With HSE, we obtain for TlNbO3 (thallium niobate) in C2/c, no. 15 a computed E_gap of 1.64 eV.
Calculations on ε-dititanium nitride in P4_2/mnm, no. 136 with r2SCAN+rVV10, from the optical spectrum yield a free-carrier plasma frequency ωp of 3.97 eV.
With r²SCAN, we obtain for LiLa2Ru in Fm-3m, no. 225 a mass density of 6.65 g/cm^3, a decomposition energy ΔEd (compound minus competing phases) of 128 meV/atom, a cohesive energy of 4.05 eV atom⁻¹ and a DOS at the Fermi level of 0.62 per eV per atom.
Calculations on BaPdBi in P2_13, no. 198 with r2SCAN+rVV10 yield a volume per atom of 31.6 Å³ per atom.